DFT results

TiNbN₂ (space group P2/m) (+1.6% biaxial strain in the (001) plane) was studied in DFT (LDA), where its longest distance from Ti to its first shell of neighbours equals 2.159 Å and its strain normal to the (001) plane equals -1.492 %.

HfTiGe₂Si₂ (space group F222) (-1.6% biaxial strain in the (010) plane) was studied in DFT-PBE, where its longest distance from Ti to its first shell of neighbours equals 2.958 Å and its strain normal to the (010) plane equals 0.486 %.

TiGeSi (space group C2/c) (+2% uniaxial strain along [001]) was studied in DFT-PBE, where its longest distance from Ti to its first shell of neighbours equals 2.859 Å and its mean transverse strain equals -0.402 %.

CuCoTiO₄ (space group Imma) (-0.5% biaxial strain in the (001) plane) was studied in DFT-PBEsol, where its longest distance from Ti to its first shell of neighbours equals 1.975 Å and its strain normal to the (001) plane equals 0.658 %.

Within DFT-PBEsol, ZrTiO4 (space group Pc) (-0.75% uniaxial strain along [100]) is found to have a longest distance from Ti to its first shell of neighbours of 2.080 Å and a mean transverse strain of 0.244 %.

Within DFT-PBEsol, ZrTi2PdSi4 (space group Pm) (-1.5% uniaxial strain along [010]) is found to have a longest distance from Ti to its first shell of neighbours of 2.844 Å and a mean transverse strain of 0.627 %.

Within DFT-PBE, TiSi (space group Cmmm) (-1% biaxial strain in the (001) plane) is found to have a longest distance from Ti to its first shell of neighbours of 2.826 Å and a strain normal to the (001) plane of 0.813 %.

TiNbGe₂ (space group Cmmm) (at 2.5 GPa) was studied in DFT-r2SCAN, where its longest distance from Ti to its first shell of neighbours equals 2.582 Å and its change in volume equals -1.748 %.

WTi₃Si₄ (space group Pm) (at 2.5 GPa) was studied in DFT-PBE, where its longest distance from Ti to its first shell of neighbours equals 2.731 Å and its change in volume equals -1.455 %.

SrTiO3 (space group Imma) (-0.5% uniaxial strain along [100]) was studied in DFT-PBEsol, where its longest distance from Ti to its first shell of neighbours equals 1.955 Å and its mean transverse strain equals 0.121 %.

HfZrTiN₃ (space group Imm2) was studied in DFT-PBE, where its longest distance from Ti to its first shell of neighbours equals 2.241 Å.

Within DFT-PBEsol, TiMoGe₂Si₂ (space group C2) (+2.4% biaxial strain in the (100) plane) is found to have a longest distance from Ti to its first shell of neighbours of 3.342 Å and a strain normal to the (100) plane of -1.173 %.

Pb₂SnTiS₆ (space group Amm2) (at 1 GPa) was studied in DFT-PBEsol, where its longest distance from Ti to its first shell of neighbours equals 2.320 Å and its change in volume equals -5.104 %.

TiMo (space group Cmmm) (at 4 GPa) was studied in DFT-PBE, where its longest distance from Ti to its first shell of neighbours equals 3.153 Å and its change in volume equals -2.155 %.

Ba3ZrTi2O9 (space group Amm2) (+2% biaxial strain in the (001) plane) was studied in DFT-r2SCAN, where its longest distance from Ti to its first shell of neighbours equals 2.145 Å and its strain normal to the (001) plane equals -0.911 %.

TiNb (space group Cmmm) was studied in DFT-PBE, where its longest distance from Ti to its first shell of neighbours equals 2.837 Å.